Calculated properties

| crystal | space group | system | method | remark | result |
|---|---|---|---|---|---|
| NiCl2 bulk phase | R-3m | etch reaction NiCl2(s) + iPrOH(g) → NiCl(OiPr)(g) + HCl(g) | HSE06-D3(BJ)//r2SCAN+rVV10 | only r2SCAN+rVV10 has a lab check's verdict | overall reaction energy per atom removed 3.23 eV |
| Pt(MeCp)Me3 adsorbed on amorphous Si3N4 with 4.3 NH2 and 4.3 NH per nm² | - | coverage 0.86 per nm², intact | RPBE-D3//r2SCAN+rVV10 | not checked against measurements; one small patch, and a learned potential made the glass; the surface is metastable, as it has a lower form | adsorption energy (negative if bound) -0.81 eV |
| interstitial N at the (011) twin boundary in C54 TiSi2 | - | most stable site, one solute atom per 1.13 nm², with a the shortest axis and c the longest | r2SCAN | - | shortest N-Si distance from the solute 1.72 Å; shortest N-Ti distance from the solute 1.91 Å; Bader charge of the N solute -2.19 e; Voronoi volume of the N solute 9.8 Å³ |
| amorphous SiO2 with 4.1 OH/nm² | - | reaction [C4H10O2Si]H* + RuO4 → [C4H10O2Si]ORuO2(OH)* at a full inhibitor layer of butyltrihydroxysilane (bound by Si(nBu)(OH)3 + H* → SiC4H11O2* + H2O; 2.8 per nm²), less one molecule per cell,, 1.45 nm² cell | HSE06-D3(BJ)//r2SCAN+rVV10 | not checked against measurements; an unconfirmed saddle; its electronic state is in doubt; one patch of a glass that a learned potential made; the slab has a lower form | transition-state energy (relative to the separated reactants) 0.42 eV; activation barrier (from the adsorbed state) 1.09 eV |
| c-boron nitride | - | substitutional oxygen impurity at the nitrogen site, charge 0, spin 1/2, about Td symmetry, nucleus: B with 4 N at 1.56 to 1.58 Å, 2.49 Å from the atom with the most spin, mean of 12 alike | r2SCAN on HSE06 geometries | this charge is never the stable one; may not be the lowest state of this charge; not fully relaxed; the cell is far too small for this state; in a test radical the isotropic part was over 25% off the all-electron value | isotropic ¹¹B hyperfine coupling a 1.23 MHz; axial ¹¹B hyperfine coupling b (A∥ = a + 2b) 0.38 MHz |
| reaction Ir(MeCp)(cod)* → Ir(cod)* + (MeCp)* on Ir(111) | - | cod: 1,5-cyclooctadiene | RPBE//rev-vdW-DF2 | this method puts whole depositions too far uphill | reaction energy (each species adsorbed separately) -2.00 eV |
| the reaction CH2N(C)CHC* → CH2NC* + CHC* on Ni-terminated δ-Ni2Si(100) (axes b < a < c) | - | - | optB88-vdW//rev-vdW-DF2 | not checked against measurements | reaction energy (each species adsorbed separately) -0.56 eV |
| CH2CC(a) → CHCC(a) + H(a) on NiAl(110)-Al/Ni | - | - | RPBE//rev-vdW-DF2 | - | activation barrier from the adsorbed reactant 1.37 eV |
| a-Y2Si2O7 | - | reaction Y-O + H2O → Y-OH + H-O of one molecule with one Y-O bond, at one 2.31 Å bond picked as typical, with the attacked Y bonded to 7 O, and the leaving O to 1 Si and 2 Y at angles of 87° and 127° to the bond | rev-vdW-DF2 on r2SCAN+rVV10 geometries | not checked against measurements; a learned potential made the glass; other bonds change too; the search is unsure in glasses with a metal | energy of the molecule beside the bond before it reacts (relative to the free gas and the empty glass) 0.04 eV |
| gaseous CuCp(PEt3) | - | - | PBE0-D3(BJ) | - | dipole moment 5.00 D; HOMO energy -5.37 eV; theoretical HOMO-LUMO gap 5.06 eV; zero-point energy 745.1 kJ/mol; standard entropy at 298 K 561 J/(mol K); harmonic wavenumber of the strongest infrared band 782 cm-1 |
| free-standing GeO2(110) thin film (rutile, P42/mnm, 4 cation layers) | - | 2×1 cell, with 2 × (O replaced by 2 F) on each face per 36 Å² cell | r2SCAN+rVV10 | not checked against measurements | surface energy (mean of both faces, relative to the crystal and free HF and H2O at 0 K) 0.15 J/m2; energy relative to the bulk rutile (P42/mnm) phase and free HF and H2O at 0 K 42.2 meV per cation; energy change from the bare film (per O replaced by 2 F, taking up HF and giving off H2O, negative if favorable) -1.421 eV; magnitude of the difference between its faces' vacuum levels 0.00 eV; change in ionisation energy from the bare film (from the bulk band edge, mean of both faces) 1.13 eV |
| conversion of Al(CH3CH(CH2)CH3)2* and Ti(CH3)Cl3* to Al(CH3CH(CH2)CH3)2Cl* and Ti(CH3)Cl2* on aluminum-terminated γ-TiAl(110) | - | - | r2SCAN+rVV10//rev-vdW-DF2 | this method puts whole depositions too far uphill; the energy of spin polarization is rev-vdW-DF2's; the slab's lower magnetic state isn't used | reaction energy (each species adsorbed separately) 0.37 eV |
| gas-phase dissociative electron attachment e⁻ + NEtMe → NEt + CH3⁻ | - | parent molecule: ethylmethylaminyl radical | r2SCAN-D4//ωB97X-D3(BJ) | not checked against measurements | thermochemical threshold energy at 0 K 3.06 eV |
| Pca2_1 ZrO2 (001) slab in vacuum (6 cation layers) | - | polar axis c, in-plane lattice relaxed, with areas as cut, bare, faces named by its polarization as cut | r2SCAN on r2SCAN+rVV10 geometries | not checked against measurements; the film left that phase as it relaxed, and what it became depends on the search | excess energy per surface area (mean of both faces, relative to the crystal) 0.943 J/m²; energy relative to the bulk monoclinic (P21/c) phase 311.8 meV per cation; vacuum level at the polarization's positive face minus that at its negative face 0.01 eV |
| gas-phase reaction Bi(OMe)3 + NH3 → Bi(NH2)(OMe)2 + MeOH | - | - | PBE0-D3(BJ) | not checked against measurements | reaction enthalpy at 298 K 31.1 kJ/mol; reaction entropy at 298 K and 1 bar 32 J/(mol K) |
| HF* on bixbyite In2O3(111) fluorinated with 3.4 bridging F per nm² | - | coverage 0.56 per nm², intact | ωB97M-V//r2SCAN+rVV10 | not checked against measurements; partly dissociated, with a bond stretched by over 18%; at best metastable, as a reacted form is lower in r2SCAN+rVV10; a bond of the surface opens | adsorption energy (negative if bound) -1.04 eV |
| diamond cubic Si | Fd-3m | Ta on Si's site, charge +1, Ta relaxed off the site | r2SCAN + T-matrix | not checked against measurements | resonant phonon-scattering frequency 2.0 THz |
| bare Mo(110) surface | - | surface Mo atom (bonded to 10 Mo, and to N and Ta of the adsorbate; 0.2 Å above the adsorbate-free surface's top heavy atom; one of 3 alike) beside intact adsorbed Ta(NMe2)5, coverage 0.89 per nm² | RPBE ΔSCF on r2SCAN+rVV10 geometries | its lab check passed, but had no case like this; partly dissociated, with a bond stretched by over 18%; at best metastable, as a reacted form is lower | core-level Mo 3d5/2 binding energy (from the Fermi level, calibrated to one measured line) 227.78 eV; core-level Mo 3d5/2 binding-energy shift (relative to the substrate's own line) -0.11 eV |
| bare Cu(111) | - | reaction MoCl5 → MoCl5* (between the inhibitors) at a full inhibitor layer of acetic acid (bound by AcOH → C2H3O2* + ½ H2; 6.7 per nm²), less one molecule per cell,, 1.48 nm² cell, gas at 10 Pa | transition-state theory on r2SCAN+rVV10 | not checked against measurements; from a constrained structure, not a true saddle; the adsorbed precursor is ionized, so this holds only at about one per cell; the inhibitors move aside, over an unknown barrier; the top may be a constrained point on the way into the layer; with estimated vibrations | log10 of the prefactor of the reaction from the adsorbed state in s⁻¹ (400 °C) 12.2; log10 of the rate constant of the reaction from the adsorbed state in s⁻¹ (400 °C) 10.3 |
| polar orthorhombic (Pca21) HfO2 with Sr on 3.12% of the cation sites and compensating vacancies on 1.56% of the O sites | - | (111) film at -1% biaxial strain, one quasi-random Hf31SrO63 cell, uniform polarization reversal with oxygen crossing the cation planes, through Pbcm | r2SCAN+rVV10 | - | volume per cation site (at the transition state) 32.54 Å³; theoretical band gap (at the transition state) 3.92 eV |
| gaseous Co(O)H2 | - | name: dihydridooxocobalt | r2SCAN-D4//ωB97X-D3(BJ) | not checked against measurements; the double hybrid and the other functionals disagree; a species has a lower, rearranged form; an electronic state is unsure; the neutral has a lower form | adiabatic ionization energy (the cation is rearranged) 5.62 eV |
| N on O's site in amorphous InGaZnO4 of low density (5.24 g/cm³) | - | at an O site originally bonded to Ga at 1.87 Å, In at 2.11 Å, In at 2.15 Å | DD-PBE0 | a learned potential made the glass; not checked against measurements, and a related check on crystals missed; a single hole may be bound too weakly; one site in one model | effective correlation energy U -0.34 eV |
| gaseous GaHFCl | - | name: chlorofluorohydridogallium | ωB97M-V//ωB97X-D3(BJ) | - | root-mean-square radius of the extra electron's orbital in the relaxed anion 1.9 Å |
| amorphous Al2O3 with 7.2 OH groups/nm² | - | C atom (bonded to 2 H, N and C) of intact adsorbed HNEtMe, coverage 0.90 per nm² | r2SCAN ΔSCF on r2SCAN+rVV10 geometries | one small patch, and a learned potential made the glass; the surface is metastable, as it has a lower form | core-level C 1s binding energy (from the vacuum level of the adsorbate-free surface, calibrated to one measured line) 291.24 eV |